Crystal; Symmetry; Functional; Bulk modulus [GPa]
Lu2ReC2; Pnma; DFT (r2SCAN); 141